r2SCAN-D4//ωB97X-D3(BJ) run on the gas-phase ion-pair formation e⁻ + AlMe(NMe3) → Al(NMe3)⁺ + CH3⁻ + e⁻ (remark: not checked against measurements) finished: thermochemical reaction threshold ΔE(0 K) = 7.64 eV
ωB97M-V//ωB97X-D3(BJ) run on the gas-phase dissociative electron attachment e⁻ + MoCl2(OH) → MoCl(OH)⁻ + Cl (remark: not checked against measurements) finished: thermochemical reaction threshold ΔE(0 K) = 2.72 eV
r2SCAN-D4//ωB97X-D3(BJ) run on gas-phase dissociative electron attachment e⁻ + Mo(MeCp)(CO)(NO) → Mo(CO)(NO)⁻ + MeCp (remark: not checked against measurements) finished: thermochemical reaction threshold ΔE(0 K) = 3.02 eV
B2GP-PLYP-D3(BJ)//ωB97X-D3(BJ) run on gas-phase dissociative electron attachment e⁻ + ZrMeF → ZrF⁻ + CH3 (remark: not checked against measurements; a ground state's spin is unsure; spin-contaminated) finished: thermochemical reaction threshold ΔE(0 K) = 2.21 eV
CCSD(T)//ωB97X-D3(BJ) run on the gas-phase dissociative electron attachment e⁻ + LaOF → LaF + O⁻ (remark: not checked against measurements) finished: thermochemical reaction threshold ΔE(0 K) = 5.95 eV
PBE0-D3(BJ)//ωB97X-D3(BJ) run on gas-phase CO⁺ formation via e⁻ + W(CO)2(N2) → W(CO)(N2) + CO⁺ + 2e⁻ (remark: not checked against measurements; a ground state's spin is unsure) finished: thermochemical reaction threshold ΔE(0 K) = 16.81 eV
ωB97M-V//ωB97X-D3(BJ) run on the gas-phase dissociative electron attachment e⁻ + PtBr3 → PtBr2 + Br⁻ (remark: not checked against measurements) finished: thermochemical reaction threshold ΔE(0 K) = -1.78 eV
B2GP-PLYP-D3(BJ)//ωB97X-D3(BJ) run on gas-phase dissociative electron attachment e⁻ + MoOCl(NEt2) → MoCl(NEt2) + O⁻ (remark: not checked against measurements; a ground state's spin is unsure) finished: thermochemical reaction threshold ΔE(0 K) = 5.37 eV
PBE0-D3(BJ)//ωB97X-D3(BJ) run on the gas-phase dissociative electron attachment e⁻ + PGMEA → CH3OCH2CH(CH3)OCO⁻ + CH3, parent molecule: 1-methoxy-2-propyl acetate (remark: not checked against measurements) finished: thermochemical reaction threshold ΔE(0 K) = 2.68 eV
PBE0-D3(BJ)//ωB97X-D3(BJ) run on gas-phase dissociative ionization e⁻ + SbH(NHMe)2 → SbH(NHMe)⁺ + NHMe + 2 e⁻ (remark: not checked against measurements) finished: thermochemical reaction threshold ΔE(0 K) = 9.30 eV
CCSD(T)//ωB97X-D3(BJ) run on AlH3⁺ + NH3 + 2e⁻ channel in electron ionization of gas-phase AlH3(NH3) (remark: not checked against measurements) finished: thermochemical reaction threshold ΔE(0 K) = 11.59 eV
ωB97M-V//ωB97X-D3(BJ) run on gas-phase ion-pair formation e⁻ + GaMe2(OSiH3) → GaMe2⁺ + SiH3O⁻ + e⁻ (remark: not checked against measurements) finished: thermochemical reaction threshold ΔE(0 K) = 7.60 eV